ordered In₀.₅Ga₀.₅Te, Pb_Ga in a sheet, 1/9 substitution
functional: PBEsol+D3
remark: doubtful: it includes the strain energy of another functional's geometry
substitutional energy: 1.02 eV

Ir3In in Pm-3m, Cd substituting for In, 1 in 8
functional: MACE-MPA-0 (machine-learned potential)
substitutional energy: 0.89 eV

Cu₃Se₂ in Cm, Zn_Cu (7-fold site), 1/18 substitution
functional: DFT-PBEsol
substitutional energy: -0.50 eV

ordered Si₀.₅Ge₀.₅ in P3m1, As_Ge (site 3 of 6), 1/18 substitution
functional: DFT-r2SCAN
remark: doubtful: it includes the strain energy of another functional's geometry
substitutional energy: 0.63 eV

tetragonal scheelite bismuth vanadium tetraoxide in I4₁/a, Hf_Bi, 1/4 substitution
functional: DFT-r2SCAN
remark: doubtful
substitutional energy: -5.55 eV

MoTaN₂ in P3̄m1, substitutional vanadium on the molybdenum site (site 1 of 2), 1/8 substitution
functional: DFT-r2SCAN
substitutional energy: -1.24 eV

Ga₂InP₃ in Cm, Ge_P (next to 3 Ga and 1 In), biaxially strained by -3.6% in the (112̄0) plane ({110} in cubic notation), substituted fraction 1/12
functional: PET-OMAD-S (machine-learned potential)
substitutional energy: 1.31 eV

magnesium titanium trioxide (MgTiO₃) in C2/m, N_O (3-fold site), 1/18 substitution
functional: MACE-MPA-0+D3(BJ) (machine-learned potential)
substitutional energy: 5.10 eV